rev-vdW-DF2//r2SCAN+rVV10 run on (2×2) N-adatom reconstruction of AlN(0001) (otherwise H-covered), reaction OH* + H* → H2O(g) (recombinative desorption) at an adatom and the nearest rest atom (N-H and Al-OH), slab model with a 1.00 nm² lateral cell (remark: r2SCAN+rVV10 missed its lab check on barriers; the saddle may be that of another motion) finished: barrier height = 2.72 eV
HSE06-D3(BJ)//r2SCAN+rVV10 with a ωB97M-V cluster correction run on α-cristobalite SiO2(101) with 4.9 single silanols per nm², reaction O-H* + GeCl4 + NMe3 → O-GeCl3* + NMe3·HCl (first ligand exchange), 1.63 nm² cell (remark: r2SCAN+rVV10 missed its lab check on barriers) finished: E_a (from the adsorbed state) = 0.55 eV, transition state energy E_TS referenced to the non-interacting reactants = -0.82 eV, activation energy of the back reaction from an intermediate = 1.19 eV, overall activation energy (maximum energy increase from any state to any later state, including desorption) = 1.43 eV
rev-vdW-DF2//r2SCAN+rVV10 run on otherwise clean Si0.5Ge0.5(001)-2×1 with its in-plane lattice constant fixed to that of Si (strain −2.0%), reaction AlCl2* → AlCl* + Cl* (decomposition of an adsorbed fragment; the group's Cl moves to a surface Si atom that is two bonds from its site, and its Al atom bonds to a surface Si atom that is bonded to its site) at the two atoms of one dimer (Si-AlCl2 and Si-Cl), slab model with a 2.36 nm² lateral cell (remark: r2SCAN+rVV10 missed its lab check on barriers; one random arrangement of the alloy; the surface rearranged as it relaxed) finished: barrier height = 0.11 eV, reverse barrier = 0.00 eV
HSE06-D3(BJ)//r2SCAN+rVV10 run on H-terminated Ge(111) (one H per surface Ge atom), etch step (*Ge)GeH2Cl + HF(g) + H2O(g) → *GeH + GeH2ClF(g) + H2O(g) (HF breaking the last Ge-Ge back bond, with H2O as the proton's relay), simulation box with 1.25 nm² in-plane area (remark: r2SCAN+rVV10 missed its lab check on barriers; a barrierless path may exist) finished: energy barrier from the adsorbed reactants to the transition state = 1.66 eV, transition state energy E_TS referenced to the free reactants = 0.90 eV, reverse activation energy relative to the adsorbed products = 1.15 eV
HSE06-D3(BJ)//r2SCAN+rVV10 run on Si(111), with one Cl on each top Si atom, etch step (*Si)3SiCl + H2O(g) → (*Si)2SiCl(OH) + *SiH (H2O breaking the Si-Si back bond), 1.15 nm² cell (remark: r2SCAN+rVV10 missed its lab check on barriers) finished: energy barrier from the adsorbed reactants to the transition state = 2.37 eV, transition state energy E_TS referenced to the free reactants = 2.26 eV, reverse barrier = 1.70 eV, E_a,overall (largest value of later-state energy minus earlier-state energy) = 2.37 eV
rev-vdW-DF2//r2SCAN+rVV10 run on β2(2×4) reconstruction of otherwise bare GaAs(001), reaction AsH2C(CH3)3(g) + Cl* → AsHC(CH3)3* + HCl(g) (exchange with a surface group; the molecule's H atom bonds to the surface group's Cl atom, and the rest of the molecule stays on the surface) at a surface Ga atom at the trench's edge, adjacent As-H group, surface supercell of 2.55 nm² (remark: not checked against measurements; a higher saddle may lie on the way; a lower path may exist; the barrier may be largely the molecule's release from another site) finished: activation barrier from the adsorbed state = 1.94 eV, relative energy of the transition state (zero = separated reactants) = 1.01 eV, reverse activation energy from the adsorbed products = 1.24 eV
r2SCAN+rVV10 run on amorphous Al2O3 with 7.2 OH per nm², reaction O-H* + InMe3 → O-InMe2* + CH4 (first ligand exchange), 1.11 nm² cell (remark: this method missed its lab check on barriers; one patch of a glass that a learned potential made) finished: activation barrier from the adsorbed state = 0.52 eV, relative energy of the transition state (zero = separated reactants) = -0.79 eV, reverse activation energy from the adsorbed products = 1.79 eV
RPBE//r2SCAN+rVV10 run on Ge(001)-(2×1), bare except at the reaction site, reaction F* + H* → HF(g) (recombinative desorption) at neighbouring atoms of two dimers in one row (Ge-F and Sn-H), slab model with a 2.56 nm² lateral cell (remark: r2SCAN+rVV10 missed its lab check on barriers) finished: barrier height = 1.20 eV, reverse activation energy from the adsorbed products = 0.74 eV
r2SCAN+rVV10 run on β-Si3N4(0001) surface with 6.0 NH2/nm² and 6.0 NH/nm², reaction N-GaEt2* + N2H4 → N-GaEt(NHNH2)* + C2H6 (co-reactant's ligand exchange; following N-H* + GaEt3 → N-GaEt2* + C2H6; the grafted Ga is bonded to one N and one NH2 of the surface), simulation box cross-sectional area: 1.50 nm2 (remark: this method missed its lab check on barriers) finished: E_a (from the adsorbed state) = 1.71 eV, transition state energy E_TS referenced to the non-interacting reactants = 1.12 eV, activation energy of the back reaction from an intermediate = 2.07 eV
rev-vdW-DF2//r2SCAN+rVV10 run on hydroxylated m-HfO2(-111) with 2.3 terminal and 2.3 bridging OH per nm², reaction O-H* + GaMe3 → O-GaMe2* + CH4 (first ligand exchange), simulation box cross-sectional area: 1.31 nm2 (remark: r2SCAN+rVV10 missed its lab check on barriers; other bonds change too) finished: E_a (from the adsorbed state) = 0.64 eV, transition state energy E_TS referenced to the non-interacting reactants = -0.39 eV, reverse activation energy relative to the adsorbed products = 0.92 eV, overall activation energy (maximum energy increase from any state to any later state, including desorption) = 0.64 eV
RPBE//r2SCAN+rVV10 run on amorphous Si2N2O with 1.7 NH2, 3.4 OH and 3.4 NH per nm², etch step (*NH)2(*O)Si(OH) + HF(g) + NH3(g) → (*NH)2(*O)SiF + H2O(g) + NH3(g) (HF replacing OH, with NH3 as the proton's relay), at the Si that starts bonded to O at 1.62, O at 1.66, N at 1.70 and N at 1.73 Å, whose 1.62 Å bond breaks, 1.18 nm² cell (remark: r2SCAN+rVV10 missed its lab check on barriers; a higher saddle may lie on the way; a proton is already shared or passed in the adsorbed state; its edge-sharing tetrahedra may be unusually reactive; one patch of a glass that a learned potential made; one site of one small amorphous model; the saddle covers only a later part of the step; the surface is metastable, as it has a lower form) finished: energy barrier from the adsorbed reactants to the transition state = 1.43 eV, overall activation energy (maximum energy rise from any state to any later state, desorption included) = 1.43 eV
RPBE//r2SCAN+rVV10 run on otherwise hydrogen-terminated 4H-SiC(000-1) surface with steps one bilayer high, reaction SiF4(g) → SiF3* + F* (dissociative adsorption; SiF3 goes to the Si atom and F to the C atom) at an atom of a step's edge and the lower terrace's nearest (bare Si and bare C), slab model with a 2.62 nm² lateral cell (remark: r2SCAN+rVV10 missed its lab check on barriers; a barrierless path may exist; a lower path may exist) finished: activation barrier from the adsorbed state = 1.16 eV, relative energy of the transition state (zero = separated reactants) = 1.27 eV, reverse barrier = 1.23 eV, overall kinetic barrier (largest cumulative energy climb between any state and a later one) = 1.27 eV
HSE06-D3(BJ)//r2SCAN+rVV10 run on hydroxylated ZrO2(-111) of the monoclinic phase, with 4.5 bridging OH groups per nm², reaction O-Ti(NMe2)3* + H2O → O-Ti(NMe2)2(OH)* + HNMe2 (co-reactant's ligand exchange; following O-H* + Ti(NMe2)4 → O-Ti(NMe2)3* + HNMe2; the grafted Ti is bonded to two O of the surface), simulation box cross-sectional area: 1.33 nm2 (remark: r2SCAN+rVV10 missed its lab check on barriers; a higher saddle may lie on the way; a lower path may exist; the barrier may be largely the molecule's release from another site) finished: E_a (from the adsorbed state) = 1.48 eV, transition state energy E_TS referenced to the non-interacting reactants = 0.36 eV, reverse activation energy relative to the adsorbed products = 0.66 eV